Computed values

crystal & space group & case & functional & remark & result \\
\hline
neutral Sb atom interacting with a neutral Xe atom in vacuum & - & lowest state found, impact parameter b = 0, vs. E$_{cm}$ & scalar-relativistic PBE0 & not checked against measurements & apsis of the collision at 1 eV 2.895 Å; apsis of the collision at 3 eV 2.357 Å; apsis of the collision at 10 eV 1.977 Å; apsis of the collision at 30 eV 1.656 Å; apsis of the collision at 100 eV 1.306 Å; apsis of the collision at 300 eV 1.020 Å \\
bare Si(100), with buckled dimers (p(2×2)) & - & one impact of a neutral 25 eV Ar atom, incident along the normal, on a line that passes 1.31 Å from Si 0.7 Å below the top and 0.90 Å from Si 1.4 Å below the top, slab at 0 K & r2SCAN molecular dynamics & not checked against measurements; one trajectory, not a mean & number of the slab's bonds left broken (between the atoms that remain, after relaxing) 8; number of new bonds in the slab (between the atoms that remain, after relaxing) 8 \\
bare W(110) & - & band of the in-plane vibration of H bonded to three W (the lower in wavenumber of 2 such; one mode per cell) at the reacting site before the step Cl* + H* → HCl (earlier: HCl dissociates at a bond to H), 1.1 nm² cell & r2SCAN+rVV10 & such values missed their lab check in r2SCAN+rVV10 & harmonic frequency 793 cm-1; harmonic frequency with H replaced by D 561 cm-1 \\
S replacing Si at the (103)[010] STGB in C11b WSi$_2$ & - & 1 solute atom per 1.00 nm² & DFT (r2SCAN) & not checked against measurements & minimum segregation energy over all sites, relative to a substitutional site in bulk WSi$_2$ (negative if bound) -0.83 eV \\
TiO$_2$ (anatase, 8 f.u.) with Ti partially replaced by 1 Al and 1 Ta & - & lowest-energy config. found, stress = 0, SG P$\bar{4}$2m & r2SCAN+rVV10 & not checked against measurements & maximum atomic displacement of O relative to its ideal position 0.04 Å \\
Ir single atom on pristine 2D hexagonal bilayer SiO$_2$, free-standing & - & - & HSE06+rVV10 on r2SCAN+rVV10 geometries & the same calculation in r2SCAN+rVV10 missed its lab check; the top is a crossing of two electronic states & E$_{TS}$ (through-sheet penetration, free atom = 0) 0.26 eV \\
perovskite SrTiO3 with 1 N for O and 1 F for O in 8 formula units & - & lowest arrangement found, stress-free, space group P1 & r2SCAN+rVV10 & not checked against measurements; its symmetry isn't settled & average length of the bonds to strontium 2.744 Å; minimum Sr bond distance d$_{min}$ 2.569 Å; effective number of neighbours coordinating strontium 11.5; maximum atomic displacement of Sr relative to its ideal position 0.08 Å; average length of the bonds to titanium 1.948 Å; minimum Ti bond distance d$_{min}$ 1.818 Å \\
alpha-Al2O3 & R-3c & N on O's site, charge -1, no free-carrier scattering, 1e20 defects/cm³ & HSE06 (partly with r2SCAN force constants) + T-matrix and Boltzmann transport & the same calculation in r2SCAN missed its lab check on dopants that give free carriers; the defect's scattering is probably a little low & avg. phonon-defect scattering rate (ΔIFC only, f = 2 THz) 0.025 ns⁻¹; avg. phonon-defect scattering rate (ΔIFC only, f = 3 THz) 0.14 ns⁻¹; avg. phonon-defect scattering rate (ΔIFC only, f = 4 THz) 0.58 ns⁻¹; avg. phonon-defect scattering rate (ΔIFC only, f = 6 THz) 6.7 ns⁻¹; avg. phonon-defect scattering rate (ΔIFC only, f = 8 THz) 29 ns⁻¹; avg. phonon-defect scattering rate (ΔIFC only, f = 12 THz) 74 ns⁻¹ \\
one Mo interstitial in FSG (SiOF) with 7% F & - & charge +1, Fermi level at the gap centre, ⟨lowest-energy site⟩ averaged over the simulation cells & PBEsol on r2SCAN geometries & not checked against measurements; the glass is a bond-switching model & E$_{sol}$ (ref. bulk Mo) 5.59 eV; insertion energy relative to an isolated Mo atom -1.52 eV \\
silanol-terminated SiO$_2$ (α-cristobalite, (101) face) with 4.9 single ≡Si–OH sites per nm² & - & surface O atom (bonded to Si, and to Si of the adsorbate; 0.1 Å above the adsorbate-free surface's top heavy atom) beside the adsorbed product of the step O-H* + Si2H6 → O-SiH3* + SiH4, areal coverage of 0.61 per square nanometer & HSE06 ΔSCF on r2SCAN+rVV10 geometries & its lab check passed, but had no case like this; the product may have lower forms & BE(O 1s) relative to E$_{vac}$ of the surface prior to adsorption (single-line experimental calibration) 537.91 eV; XPS chemical shift of O 1s from the substrate component -0.04 eV \\
CNTi$_2$ & I4$_1$/amd & substitutional Ru on the Ti site (Ru$_{Ti}$), alloy with an ordered atomic arrangement & DFT (r2SCAN) & - & Ru Bader charge 0.85 e; magnetic moment on the Ru atom 0.0 μB; defect relaxation volume 0.0 Å^3; closest Ru-C contact 2.07 Å; closest Ru-N contact 2.17 Å \\
HF-assisted hydrolysis of the Si–F bond in Si(OH)F$_2$-F in aqueous solution & - & extra explicit waters: 3, etchant: 1 M, mechanism: associative & ωB97M-V/SMD//B3LYP-D4 & this method missed its lab check; in ωB97M-V/SMD it lies below a neighboring minimum, so is no barrier from that side & relative Gibbs energy of TS1 (Si-O formation, 25 °C, separated reactants taken as zero) 30.9 kJ mol⁻¹; ΔG(separated reactants → TS2) at 25 °C (H transfer) 11.6 kJ mol⁻¹ \\